DFT results

r2SCAN+rVV10 predicts that AuGeSe3 (P-1) has a cell volume per atom of 28 Å³/atom.
DFT (r2SCAN) predicts that CuGaSnGeAs4 (I-4) has a net spin moment of 0.0 μ_B/atom.
DFT (r2SCAN) predicts that Tb2Er2Fe2NiCuC4 (P-4m2) (remark: 4f moments left out) has a maximum local magnetic moment of 1.84 μ_B, a magnetic polarization J of 0.00 T, an absolute spin polarisation at the Fermi level of 0.00 % and a ferromagnetic stabilization energy relative to the lowest competing magnetic order of -19 meV per magnetic atom.
DFT (r2SCAN) gives BaInNb2N5 (P2_12_12_1) a formation energy per atom of -0.9 eV atom⁻¹.
PET-MAD, harmonic, on a structure that the potential relaxed and DFT didn't predicts that La2Mg3N4 (P21/m) has a minimum optical mode frequency at Γ from a machine-learning force field (MLFF, imaginary modes negative) of -123 cm^-1, a MLIP highest zone-center phonon frequency without the non-analytical correction of 565 cm^-1, a MLIP-predicted frequency of the softest cell-doubling mode (negative for an unstable mode) of -132 cm^-1, a most negative phonon frequency (MLIP, 0 if no imaginary modes) of -132 cm^-1 and a highest phonon wavenumber calculated with a machine-learning force field of 639 cm^-1.
DFT (r2SCAN) gives Fe3CoB3 (Pmc2_1) a density ρ of 7.22 g/cm^3, a decomposition energy (negative if stable) of 22 meV/atom, a cohesive energy of the solid of 5.57 eV atom⁻¹ and a total density of states (TDOS) at EF of 0.39 per eV per atom.
DFT (r2SCAN) gives Ca3LaMnBi5 (Pmm2) a net spin moment of 0.0 μ_B/atom.
r2SCAN+rVV10 gives Mg2CoSe3 (Imm2) a density ρ of 3.90 g/cm^3, a decomposition energy (negative if stable) of 63 meV/atom and a cohesive energy of the solid of 3.81 eV atom⁻¹.
DFT (r2SCAN) predicts that HfCuAg2 (P4) has a formation energy per atom of 0.1 eV atom⁻¹.
DFT (r2SCAN) predicts that Mn2CN (P-4m2) has a density ρ of 5.16 g/cm^3, a decomposition energy (negative if stable) of 358 meV/atom, a cohesive energy of the solid of 4.74 eV atom⁻¹ and a total density of states (TDOS) at EF of 0.60 per eV per atom.
DFT (r2SCAN) predicts that BaTi4Cu2 (P4/mmm) has a density ρ of 4.90 g/cm^3, a decomposition energy (negative if stable) of 34 meV/atom and a total density of states (TDOS) at EF of 0.59 per eV per atom.
r2SCAN+rVV10 gives chromium(III) hydride (R-3c) a maximum local magnetic moment of 2.17 μ_B, a magnetic polarization J of 0.00 T and a ferromagnetic stabilization energy relative to the lowest competing magnetic order of -171.6 meV per magnetic atom.
r2SCAN+U gives CaCu3HfTc3O12 (P2_1/m) a shear modulus of 99 GPa and a tensile modulus of 260 GPa.
SCAN predicts that SiSCl2 (Pna2_1) has a net spin moment of 0.0 μ_B/atom.
r2SCAN+rVV10 gives Bi2MoO5 (P1) a density ρ of 8.10 g/cm^3, a decomposition energy (negative if stable) of 56 meV/atom, a cohesive energy of the solid of 4.84 eV atom⁻¹ and a total density of states (TDOS) at EF of 0.05 per eV per atom.
DFT (r2SCAN) predicts that Sr5As2O2 (Pbam) has a calculated bandgap energy of 1.7 eV.
r2SCAN+rVV10 gives Pt3InAs5 (P2_1/c) a cell volume per atom of 19 Å³/atom.
hybrid DFT (HSE06) predicts that CaSi10N14 (P3m1) has a calculated bandgap energy of 1.6 eV.
DFT (r2SCAN) gives Zn3GeO5 (R-3m) a cell volume per atom of 10 Å³/atom.
DFT (r2SCAN) predicts that Mg3NiMo4N8 (P63/mmc) has a net spin moment of 0.0 μ_B/atom.
r2SCAN+rVV10 predicts that MgSO3·5H2O (Cm) has a density ρ of 1.62 g/cm^3, a decomposition energy (negative if stable) of 48 meV/atom and a cohesive energy of the solid of 3.86 eV atom⁻¹.
DFT (r2SCAN) gives Mo3BN5 (P-3) a maximum local magnetic moment of 0.12 μ_B, a magnetic polarization J of 0.01 T and an absolute spin polarisation at the Fermi level of 33 %.
r2SCAN+rVV10 predicts that ScAs3S6 (P2_1) has a density ρ of 3.16 g/cm^3, a decomposition energy (negative if stable) of 81 meV/atom and a cohesive energy of the solid of 3.79 eV atom⁻¹.
DFT (r2SCAN) gives Ba2Ti2Te5 (P-1) a cell volume per atom of 34 Å³/atom.